Formula & Space group & System & Method & Result \\
\hline
HfTiSe4 & P2/m & -2% (100) biaxial strain & DFT-LDA & mean density of states in a window of roughly ±0.2 eV centred on EF 0.271 states/eV per atom; strain energy 8.201 meV atom⁻¹; mean biaxial stress (tension positive) -2.992 GPa \\
Ca3SSe2 & P-3m1 & - & PBEsol on HSE06 bands + SOC & mean mobility of electrons over crystal directions at 300 K 69.13 cm²/Vs; basal-plane component of the electron mobility tensor at 300 K 69.35 cm²/Vs; mobility of electrons parallel to the c axis at T = 300 K 68.69 cm²/Vs; isotropically averaged hole mobility (T = 300 K) 37.48 cm²/Vs; hole mobility in the ab plane at 300 K 43.86 cm²/Vs; c-axis hole mobility at 300 K 24.72 cm²/Vs \\